HSE06 on r2SCAN+rVV10 geometries run on HfO2 in the tetragonal P42/nmc structure with Ca replacing 3.12% of the cations, charge-balanced by vacancies on 1.56% of the O sites, clamped to the polar phase's (001) plane at -3% biaxial strain, in its own lowest orientation, one quasi-random Hf31CaO63 cell (remark: the same calculation in r2SCAN+rVV10 missed its lab check) finished: energy relative to the polar Pca21 film = 19.0 meV per formula unit